* ordered GaTe₀.₅Se₀.₅ in P6₃mc, no. 186, 2D sheet, number of layers: 1: LDA hole effective mass (harmonic mean over directions) 0.179 m_e
* Ni₂CuSn in Ama2, no. 40, (100) surface plane, 8.5 Å slab: PBE surface energy γ 1.44 J m-2
* NaCl-type GdSb, Pb_Sb, 1/16 substitution: PBEsol N(E) within ~0.4 eV of EF 0.419 states/eV per atom, spin polarization P close to the Fermi level -34.98 %, maximum site-projected spin moment 6.944 μ_B
* LaNiSi in I4₁md, no. 109, (110) surface plane, 4.4 Å slab: LDA mean nearest-neighbour distance 2.360 Å, z_max − z_min of the slab's atomic positions 3.132 Å, shortest interatomic distance 2.203 Å
* Hf₂GaSb₃ in P4̄m2, no. 115, Zn_Ga, 1/4 substitution: PBEsol substitutional energy 0.35 eV
* PtGe₂ in Pnnm, no. 58: rSCAN N(E) within ~0.2 eV of EF 0.354 states/eV per atom
* CsRbPdCl₆ in F4̄3m, no. 216: PBEsol heat of formation -1.27 eV per atom
* ordered HfS₀.₅Se₁.₅ in P3̄m1, no. 164, 2D sheet, 2-layer stack: r2SCAN+D3(BJ) EA 5.06 eV
* cubic SnTe, (001) surface plane, 9.4 Å slab: revPBE ionization potential (IP) 3.97 eV
* PbSnSeTe in R3m, no. 160, (112̄0) surface plane, 6.6 Å slab: HSEsol ionization potential (IP) 4.67 eV
* Fe3Al in Fm-3m, (110) surface, 6.0 Å film: LDA (remark: doubtful: it includes the strain energy of another functional's geometry) surface energy γ 2.90 J m-2
* B2 MgRh, (110) surface plane, 8.7 Å slab: MACE-MPA-0 (machine-learned potential) surface energy γ 1.47 J m-2
* Hf₂Ti₂NbC₄N in Imm2, no. 44: r2SCAN heat of formation -1.19 eV per atom
* ordered W₀.₅Mo₀.₅Te₂ in Pmma, no. 51, 2D sheet, 2-layer stack: PBE ionization potential (IP) 4.73 eV
* InScO₃ in R3c, no. 161, (112̄0) surface plane, 8.2 Å slab: r2SCAN ionization potential (IP) 6.79 eV
* ordered Mg₀.₅Zn₀.₅O in P3m1, no. 156, Sb_Mg (site 1 of 2), 1/8 substitution: optB88-vdW calculated maximum gap around the Fermi energy 0.970 eV, calculated highest occupied to lowest unoccupied eigenvalue gap 0.000 eV; vs lab value: Mg0.5Zn0.5O (alloy): band gap 4.5 eV (film)
* KFeSe₂ in C2, no. 5, V_K×, 32-atom cell, μi = μi(pure element): PBEsol formation enthalpy 2.57 eV
* WMoS4 in C2/m, sheet, 1 layer: HSE06@PBE ionization potential (IP) 5.97 eV
* TaWC in P3m1, no. 156, V_Ta×, 27 atoms per supercell: MS2 N(E) within ~0.4 eV of EF 0.426 states/eV per atom
* KLaO₂ in R3̄m, no. 166: PBEsol a-axis length 3.690 Å, lattice parameter c 18.53 Å; vs lab value: a = 3.7, c = 18.71 Å (α-NaFeO2 type, X-ray powder diffraction)
* ordered Hf₀.₅Zr₀.₅O₂ in I4₁/a, no. 88, (110) surface plane, 7.1 Å slab: PBEsol mean nearest-neighbour distance 2.006 Å, z_max − z_min of the slab's atomic positions 5.656 Å, shortest interatomic distance 1.985 Å
* ordered In₀.₇₅Ga₀.₂₅As in P4̄3m, no. 215, In_As×, 32-atom cell, μi = μi(pure element): PBE+D3 (remark: doubtful: it includes the strain energy of another functional's geometry) formation enthalpy 2.03 eV
* AuHO₂ in Pmn2₁, no. 31, 2D sheet, 3-layer stack: HSE06@PBE (remark: doubtful) EA 5.02 eV
* SnC, 2D sheet: PBE ionization potential (IP) 4.58 eV
* Ni₃PtSi₄ in Pm, no. 6: PBEsol N(E) within ~0.4 eV of EF 0.283 states/eV per atom
* Ti₂Ga in P6₃/mmc, no. 194: r2SCAN+SOC N(E) within ~0.4 eV of EF 0.973 states/eV per atom
* ordered Ta₀.₅Nb₀.₅P in Cm, no. 8: PBEsol N(E) within ~0.4 eV of EF 0.208 states/eV per atom
* PbSnI₄ in R3̄m, no. 166, Al_Sn, 1/4 substitution: PBE+D3(BJ) (remark: doubtful: the moment doesn't fit the electron count, so bands are partly filled on this k-mesh) net magnetic moment of the simulation cell (spin only) 0.858 μ_B, maximum site-projected spin moment 0.189 μ_B
* InGaPAs in Pmn2₁, no. 31, (100) surface plane, 6.2 Å slab: PBE EA 4.54 eV
* InAl6P7 in Cm: PBEsol0 calculated maximum gap around the Fermi energy 2.327 eV, calculated highest occupied to lowest unoccupied eigenvalue gap 2.327 eV
* Sb₂Ge₃O₉, Al_Ge in a sheet, 1/6 substitution: r2SCAN ionization potential (IP) 6.54 eV
* ordered Sn₀.₅Si₀.₅O₂ in I4̄, no. 82, (100) surface plane, 5.3 Å slab: r2SCAN EA 4.84 eV